Computed values

According to HSE06, Cu3PtRh2 [P3m1] has an energy of formation of 0.01 eV/atom. According to HSE06, Al2NbV [I4/mmm] has a volume of 15.3 Å³/atom. According to MACE-MPA-0 (machine-learned potential), AuNb3Ta [Cm] has an energy of formation of -0.02 eV/atom. According to PBEsol, ScRhPt2 [P4/mmm] has a bulk modulus of 224 GPa. At the WC level, Ba2CuO4 [I4/mmm] (on the lattice of Ba2AgO4) shows a density of states within about 0.2 eV of the Fermi level of 0.847 states/eV per atom. According to PET-OMat-S+D3(BJ) (machine-learned potential), CuF3 [C2/m] has a volume of 12.6 Å³/atom. According to HSE06, rock-salt TiC [Fm-3m] (+0.75% uniaxial strain along [001]) has a calculated band gap of 0.00 eV. At the BEEF-vdW level, InNY3 [Pm-3m] shows a bulk modulus of 86 GPa. At the r2SCAN+SOC level, ordered Hf0.5Zr0.5Hg [P4mm] shows an energy of formation of -0.16 eV/atom. According to PBEsol, ordered InSb0.25P0.75 [Pm-3m] (remark: without LO-TO splitting) has a top optical phonon of 210 cm-1. At the PBEsol level, ordered Sr0.25Ba0.75S [P4/mmm] shows a bulk modulus of 48 GPa. At the PBEsol level, ordered In0.2Sc0.2Al0.6N [R3m] (+1.2% [0001] uniaxial strain) (remark: without LO-TO splitting) shows a top optical phonon of 793 cm-1. According to PBEsol, AgCu2I4 [P-42m] (biaxial ε_∥ = -2.4%, (001) plane) has a calculated band gap of 0.00 eV. At the AM05 level, Ag2Ba2S2Se [C2/m] (biaxial ε_∥ = +3%, (001) plane) shows a volume of 29.5 Å³/atom. According to r2SCAN, TiTa4 [R-3m] has a lattice constant a of 4.661 Å, a lattice constant c of 14.21 Å, a density of 14.38 g/cm³ and a mean distance to the nearest neighbour of 2.810 Å. At the LDA level, Ga2MnNi3 [P-3m1] (remark: doubtful: it includes the strain energy of another functional's geometry) shows an energy of formation of -0.28 eV/atom. At the MACE-MPA-0 (machine-learned potential) level, PdCuIn2 [Fm-3m] shows an energy of formation of -0.19 eV/atom. According to PBEsol, BaCoO2 [Cmcm] has an energy of formation of -1.76 eV/atom. At the r2SCAN level, ordered Cd0.2Zn0.8Te [I-4m2] shows a lattice constant a of 4.377 Å, a lattice constant c of 31.14 Å, a density of 5.634 g/cm³ and a mean distance to the nearest neighbour of 2.671 Å. At the SevenNet-0+D3(BJ) (machine-learned potential) level, Ag2SnSeSTe [Cc] shows a shear modulus (Hill average) of 4.90 GPa, a Young's modulus (Hill average) of 14.22 GPa, a highest zone-centre vibration of the computed cell of 306.6 cm⁻¹, an energy of mixing from Ag2SnSe2Te and Ag2SnS2Te in the Cmc21 structure of -0.513 meV/atom, a Poisson's ratio (Hill average) of 0.451 and a longitudinal speed of sound in a polycrystal of 3.107 km/s. At the PBEsol level, MgOS5V2 [Cm] shows a volume of 19.0 Å³/atom. According to PBEsol, Ba5SrSSe3Te2 [Cm] has a longitudinal speed of sound in a polycrystal of 3.665 km/s, a transverse speed of sound in a polycrystal of 2.087 km/s and an elastic Debye temperature of 209.6 K. At the PBEsol level, LaAg2InO4 [P-3m1] shows an energy of formation of -1.54 eV/atom. At the PBEsol+DMFT level, GaLiTiZn [Pmmm] shows a largest lasting moment of a d shell in the paramagnet of 0.269 μB, a largest instantaneous moment of a d shell of 1.716 μB and a mass enhancement of the quasiparticles of 1.218. At the PBEsol level, NbSbS [Immm] shows an energy of formation of -0.44 eV/atom. At the r2SCAN+SOC level, Ga2Hf3InRu6 [Immm] shows a density of states within about 0.4 eV of the Fermi level of 0.857 states/eV per atom and an energy of mixing from HfRu2In and HfRu2Ga in the Fm-3m structure of 8.301 meV/atom. At the r2SCAN level, BeCd4Se3Te2 [Imm2] (remark: without LO-TO splitting) shows a top optical phonon of 436 cm-1. At the PBEsol level, AuGaS4Sn [I-4] (keeping the AgGaSnS4 lattice) (remark: without LO-TO splitting) shows a top optical phonon of 340 cm-1. At the r2SCAN level, AsIn6P3Sb2 [P3m1] shows a lattice constant a of 4.349 Å, a lattice constant c of 21.41 Å, a density of 5.212 g/cm³ and a mean distance to the nearest neighbour of 2.615 Å. According to rSCAN, potassium calcium bromide [Cmcm] (-2.25% biaxial strain in (001), no Poisson relaxation) has a calculated band gap of 5.06 eV. At the rVV10 level, hexagonal Sb2Te shows a volume of 33.7 Å³/atom. According to optB88-vdW, AlGa2PSb2 [Cm] has a calculated band gap of 0.00 eV.